DFT results

Crystal; Space group; Functional; Result
trigonal SrIn2Ge2; P-3m1; r²SCAN; "shear modulus 29.5 GPa; Young's modulus 73.5 GPa; Poisson ratio 0.25; density 5.74 g/cm³; hydrostatic bulk modulus 47.8 GPa; universal anisotropy index 0.30"
triclinic C12H16Br2O2; P-1; r²SCAN+SOC; "valence spin splitting 0.00 meV; valence spin splitting coefficient α 0.00 eV Å; conduction spin splitting 0.00 meV; conduction spin splitting coefficient α 0.00 eV Å"
tetragonal MgAg8; I4/mmm; r²SCAN; resistivity times mean free path along worst axis 10.5 ×10⁻¹⁶ Ω m²
tetragonal Cs2CaCdAs2; P-4m2; r²SCAN+rVV10; theoretical least direct gap 1.25 eV
tetragonal Bi2CmO4Cl; P4/mmm; HSE; theoretical least direct gap 1.65 eV
LuThPt2; Amm2; r²SCAN; "wavelength (dip in reflectance) 560 nm; reflectance (dip in reflectance) 38 %"
monoclinic Hf2Ir2BiSb; Pm; r²SCAN; "electrons per atom (filled shells, Hf 5d) 3.0; band centre from the valence band top (filled shells, Hf 5d) -2.47 eV; electrons per atom (filled shells, Ir 5d) 8.1; band centre from the valence band top (filled shells, Ir 5d) -2.96 eV; electrons per atom (filled shells, Bi 6s) 1.6; band centre from the valence band top (filled shells, Bi 6s) -11.79 eV"
rhombohedral CaLaPt10Sb2; R-3; r²SCAN; "absorption of a small sphere in water (400 to 700 nm) 13 μm²/μm³; absorption of a small sphere in water (700 to 1350 nm) 3.9 μm²/μm³"
triclinic Mn3Cr3Nb2O16; P1; r²SCAN+U; "elastic constant (C24) -1.0 GPa; elastic constant (C25) -2.7 GPa; elastic constant (C26) 3.0 GPa; elastic constant (C34) -0.2 GPa; elastic constant (C35) 3.1 GPa; elastic constant (C36) 3.2 GPa"
NiInIO6; P42nm; r²SCAN; "field gradient Vzz (Ni) -0.79 ×10²¹ V/m²; field gradient's asymmetry (Ni) 0.74; quadrupole coupling size (Ni) 3.10 MHz; highest NQR line (Ni) 1.68 MHz; field gradient Vzz (In) 4.03 ×10²¹ V/m²; field gradient's asymmetry (In) 0.22"
PmYbS3; Cmcm; r²SCAN; sizes of spin moments without the 4f moments of Pm (with spin-orbit coupling, Yb) 0.63 μB
rhombohedral Na2LiGdBr6; R3; r²SCAN+rVV10; site moments (Gd) 6.97 μB
monoclinic CaAuZn11; C2/m; r²SCAN; "states at the Fermi level per eV per atom of its element (Ca 3d) 0.81; states at the Fermi level per eV per atom of its element (Au 5d) 0.087; states at the Fermi level per eV per atom of its element (Zn 3d) 0.008"
orthorhombic BaSr2MoN4; Pmn2_1; r²SCAN; theoretical least direct gap 2.58 eV
orthorhombic iridium hexafluoride; -; r²SCAN+rVV10; "hole mass (along a) 19 m_e; hole mass (along c) 34 m_e"
triclinic EuSi2O2N2; P1; r²SCAN shifted to the HSE06 gap; "refractive index at long wavelengths 1.88; electronic permittivity 3.52; refractive index at 589 nm 1.94; birefringence at long wavelengths 0.098; birefringence at 589 nm 0.152; onset of direct absorption at 1 per μm 2.93 eV"